Calculated properties

reaction Ru(dmpd)* → Ru* + dmpd* on Ru(10-11), dmpd: 2,4-dimethylpentadienyl by rev-vdW-DF2 (remark: this method puts whole depositions too far uphill) => reaction energy at infinite separation of the adsorbed species -0.09 eV
I atom transfer from adsorbed MoOI to the Si-terminated (112) surface of tetragonal MoSi2, leaving MoO* by rev-vdW-DF2 (remark: this method puts whole depositions too far uphill) => reaction energy at infinite separation of the adsorbed species 0.27 eV
the reaction cyclo[CCCH2CH2CCCH2CH2]* + O* → cyclo[CCCH2CH2CCCH2CH]* + OH* on Ir(211) by r²SCAN+rVV10//rev-vdW-DF2 (remark: not checked against measurements) => reaction energy at infinite separation of the adsorbed species -0.24 eV
elementary step CH3CH2C(O)CCCHCHCH* + O* → CH3CH2C(O)CCCHCHC* + OH* on Mo(321) by rev-vdW-DF2 (remark: not checked against measurements) => reaction energy at infinite separation of the adsorbed species 0.24 eV
the reaction CCCC* → CCC* + C* on Al-terminated Al3Ta(110) by rev-vdW-DF2 (remark: not checked against measurements) => reaction energy at infinite separation of the adsorbed species -0.49 eV
otherwise pristine Si(001)-2×1 surface except for one C atom located just underneath the site, reaction BH2* → BH* + H* (decomposition of an adsorbed fragment; the group's H moves to a surface Si atom that is three or more bonds from its site, and its B atom bonds to a surface Si atom that is two bonds from its site) at the two atoms of one dimer (Si-BH2 and Si-H), surface supercell of 2.36 nm² by rev-vdW-DF2//r²SCAN+rVV10 (remark: not checked against measurements; the surface rearranged as it relaxed) => energy change of the reaction -0.15 eV
step Ni(CH3N(CH3)CH2C(CH3)O)* → Ni* + CH3N(CH3)CH2C(CH3)O* on the Al/Ni-terminated NiAl(110) surface by r²SCAN+rVV10//rev-vdW-DF2 (remark: this method puts whole depositions too far uphill) => reaction energy at infinite separation of the adsorbed species 0.41 eV
the reaction BOC(CH3)(CHC(CH3)(O))* → acac* + B* on Rh(211), acac: acetylacetonate by RPBE//rev-vdW-DF2 (remark: not checked against measurements) => reaction energy at infinite separation of the adsorbed species 0.03 eV
decomposition of adsorbed Al(N(CH3)2)(Me-amd) to adsorbed Al(Me-amd) and adsorbed N(CH3)2 on the Al/Rh-terminated (110) surface of RhAl, Me-amd: N,N'-dimethylacetamidinate by r²SCAN+rVV10//rev-vdW-DF2 (remark: this method puts whole depositions too far uphill) => reaction energy at infinite separation of the adsorbed species 0.36 eV
dissociation of adsorbed CH3C(CH2)N into CH2C(CH2)N* and H* on Si-terminated TaSi2(10-12) by optB88-vdW//rev-vdW-DF2 (remark: not checked against measurements; the surface itself rearranges) => reaction energy at infinite separation of the adsorbed species 0.38 eV
clean W(110), reaction Mo(CO)6 → Mo(CO)5* + CO* at a full inhibitor layer of benzotriazole (bound by benzotriazole → C6H5N3*; 2.0 per nm²), less one molecule per cell,, supercell area of 1.48 nm² by optB88-vdW//r²SCAN+rVV10 (remark: not checked against measurements; other bonds change too) => ΔEr for forming the adsorbed products from the non-interacting reactants -4.84 eV
clean Cu(111), reaction [C2H3O2]* + Ru(dmbd)(CO)3 → [C2H3O2]Ru(dmbd)(CO)2* + CO (Ru(dmbd)(CO)3 = tricarbonyl(2,3-dimethylbutadiene)ruthenium) at a full inhibitor layer of acetic acid (bound by AcOH → C2H3O2* + ½ H2; 6.7 per nm²), less one molecule per cell,, supercell area of 1.48 nm² by r²SCAN+rVV10 (remark: not checked against measurements) => ΔEr for forming the adsorbed products from the non-interacting reactants 0.86 eV, overall reaction energy, separated reactants to separated products 0.98 eV
amorphous Si3N4 with 4.3 NH2 and 4.3 NH per nm², reaction N-H* + HfCl4 → N-HfCl3* + HCl at a full inhibitor layer of 2,2,6,6-tetramethyl-3,5-heptanedione (enol) (bound by Hthd + NH2* → C11H19O2* + NH3; 1.7 per nm²), 1.16 nm² cell by HSE06-D3(BJ)//r²SCAN+rVV10 (remark: not checked against measurements; its edge-sharing tetrahedra may be unusually reactive; one patch of a glass that a learned potential made; the slab has a lower form) => overall reaction energy, separated reactants to separated products 1.08 eV
otherwise clean 2×1-reconstructed Ge(001) under an in-plane strain of −3.0%, reaction Cl* + H* → HCl(g) (recombinative desorption) at the two atoms of one dimer (Ge-Cl and Ge-H), surface supercell of 2.41 nm² by rev-vdW-DF2//r²SCAN+rVV10 (remark: not checked against measurements) => ΔE_rxn (separated products) 1.55 eV, energy change of reaction up to the adsorbed products 1.30 eV, desorption energy of the volatile product 0.25 eV
reaction Ti(N(CH3)2)* → Ti(CH3NCH2)* + H* on Si-terminated C54-TiSi2(111) by r²SCAN+rVV10//rev-vdW-DF2 (remark: this method puts whole depositions too far uphill) => reaction energy at infinite separation of the adsorbed species 0.52 eV
conversion of ZnCl* + H* to Zn* + HCl* over the cobalt (0001) surface by rev-vdW-DF2 (remark: this method puts whole depositions too far uphill) => reaction energy at infinite separation of the adsorbed species 1.51 eV